First-principles data

With HSE06 hybrid DFT, we obtain for Ba<sub>2</sub>NdInS<sub>5</sub> in No. 36 (remark: 4f levels left out) a theoretical bandgap of 2.6 eV.
Calculations on PbAcAg<sub>2</sub>F<sub>8</sub> in No. 2 with HSE06 hybrid DFT yield a theoretical bandgap of 0.2 eV.
Calculations on NiCu<sub>3</sub>Ga<sub>2</sub> in No. 12 with r2SCAN meta-GGA yield a theoretical bandgap of 0.0 eV.
With r2SCAN meta-GGA, we obtain for HfPd6Pt5 in Immm a theoretical bandgap of 0.0 eV.
Calculations on K<sub>3</sub>Ag<sub>3</sub>As<sub>2</sub> in No. 166 with HSE06 hybrid DFT yield a theoretical bandgap of 1.6 eV.
Calculations on VSb2F8 in C2/c with HSE06 hybrid DFT yield a theoretical bandgap of 2.8 eV.
Calculations on C<sub>26</sub>H<sub>39</sub>Cl<sub>2</sub>N<sub>2</sub>O<sub>4</sub>Sc in No. 5 with HSE06 hybrid DFT yield a theoretical bandgap of 4.3 eV.
With HSE06 hybrid DFT, we obtain for K<sub>3</sub>ScBr<sub>6</sub> in No. 14 a theoretical bandgap of 4.8 eV.
Calculations on Fr4TcO5 in I4 with HSE06 hybrid DFT yield a theoretical bandgap of 2.0 eV.
Calculations on Ba<sub>2</sub>Cu<sub>3</sub>F<sub>12</sub> in No. 2 with HSE06 hybrid DFT yield a theoretical bandgap of 0.7 eV.
With HSE06 hybrid DFT, we obtain for GaSi<sub>2</sub>HS in No. 160 a theoretical bandgap of 1.9 eV.
Calculations on RbSi<sub>2</sub>BO<sub>6</sub> in No. 19 with HSE06 hybrid DFT yield a theoretical bandgap of 7.2 eV.